First-principles data

amorphous InGaZnO4 quenched at 3 K/ps, Zn atom (bonded to 4 O; 2.68 Å from the defect) at an O vacancy (charge +2; the missing O was bonded to 2 Ga and 1 Zn; nearest metals Ga at 1.9 Å, Ga at 2.0 Å, Zn at 2.7 Å, Zn at 2.8 Å and Zn at 3.2 Å) | LAK on r2SCAN geometries (remark: such values missed their lab check; a learned potential made the glass) | C_Q(⁶⁷Zn) 29.9 MHz